Simulation summary

compound & space group & system & method & relative change in volume ΔV/V$_{0}$ [%] \\
\hline
Mo2Re2S3Te5 & P3m1 & at 0.5 GPa & r²SCAN+rVV10 & -1.257 \\